Simulation summary

[r2SCAN+rVV10] orthorhombic BaCu2Te2 [#70]: energy above the hull (EAH) = 93 meV/atom, atomisation energy per atom = 3.89 eV atom⁻¹, volumetric mass density = 6.43 g/cm^3, ΔE_f with SOC = -0.783 eV atom⁻¹